Calculated properties

Within BEEF-vdW, Cu₅Sn [P2/m, no. 10] is found to have an average DOS within approximately ±0.4 eV of the Fermi level of 0.291 states/eV per atom. MgCu2Ga [C2/m] was studied in HSE, where its average DOS within approximately ±0.4 eV of the Fermi level equals 0.211 states/eV per atom. Pd₅Sn₇ [I4mm, no. 107] (-4.5% axial strain in the [100] direction) was studied in GGA-PBEsol, where its average DOS within approximately ±0.4 eV of the Fermi level equals 0.375 states/eV per atom, its strain energy equals 13.74 meV atom⁻¹ and its uniaxial stress (+ tensile, − compressive) equals -4.642 GPa. Nb₂Co₃NiSi₄ [C222, no. 21] was studied in r²SCAN, where its average DOS within approximately ±0.4 eV of the Fermi level equals 0.512 states/eV per atom, its spin polarization ratio near the Fermi energy equals 5.90 %, its Voigt–Reuss–Hill shear modulus equals 111.7 GPa, its Hill-averaged Young's modulus equals 285.7 GPa, its highest Γ-point phonon frequency of the simulation cell equals 552.4 cm^-1 and its highest spin magnetic moment among all atomic sites equals 0.332 μ_B. Within OFR2, MgPb₂As₂ [C2/m, no. 12] is found to have an average DOS within approximately ±0.4 eV of the Fermi level of 0.221 states/eV per atom. HgO₂ [Pa3̄, no. 205] (P = 10 GPa) was studied in r²SCAN, where its average DOS within approximately ±0.4 eV of the Fermi level equals 0.165 states/eV per atom. Within MS-PBEl, Mn₃Si [Pm3̄n, no. 223] is found to have an average DOS within approximately ±0.4 eV of the Fermi level of 1.220 states/eV per atom, a spin polarization ratio near the Fermi energy of 36.55 % and a highest spin magnetic moment among all atomic sites of 0.744 μ_B. Measurements on Mn3Si (D0_3, Fm-3m) find an ordered moment of 1.72 μB (for Mn, 4.2 K, C site). Cr₃MnSn₂ [P4mm, no. 99] was studied in r²SCAN, where its average DOS within approximately ±0.4 eV of the Fermi level equals 0.910 states/eV per atom. Co₄ZrTaSi₄ [Cmmm, no. 65] was studied in DFT-LDA, where its average DOS within approximately ±0.4 eV of the Fermi level equals 0.573 states/eV per atom. Within r²SCAN, CaLa₂SnN [P4/mmm, no. 123] is found to have an average DOS within approximately ±0.4 eV of the Fermi level of 0.458 states/eV per atom. Within MS0, BaNi2Pb2O7 [I4/mmm] (remark: not the ground state) is found to have an average DOS within approximately ±0.4 eV of the Fermi level of 0.239 states/eV per atom, a spin polarization ratio near the Fermi energy of 7.32 % and a highest spin magnetic moment among all atomic sites of 0.565 μ_B. Within HSE, Nb4Au [I4/m] is found to have an average DOS within approximately ±0.4 eV of the Fermi level of 0.719 states/eV per atom and a highest Γ-point phonon frequency of the simulation cell of 235.3 cm^-1. Within GGA-PBEsol, Ru2Rh4In5Ga [I4mm] (+3% uniaxial strain along [110]) is found to have an average DOS within approximately ±0.4 eV of the Fermi level of 0.449 states/eV per atom, a strain energy of 5.860 meV atom⁻¹ and a uniaxial stress (+ tensile, − compressive) of 3.756 GPa. Ti₂Co₃NiAl₆ [I4mm, no. 107] (P = 6 GPa) was studied in HISS, where its average DOS within approximately ±0.4 eV of the Fermi level equals 0.271 states/eV per atom. RuCo₂NiSi₈ [P4/mmm, no. 123] (biaxially strained by +1% in the (001) plane) was studied in r²SCAN (remark: doubtful), where its average DOS within approximately ±0.4 eV of the Fermi level equals 0.331 states/eV per atom. Within r2SCAN+rVV10, PbGeTe₃ [P3̄1m, no. 162] is found to have an average DOS within approximately ±0.4 eV of the Fermi level of 0.466 states/eV per atom and a highest Γ-point phonon frequency of the simulation cell of 262.2 cm^-1.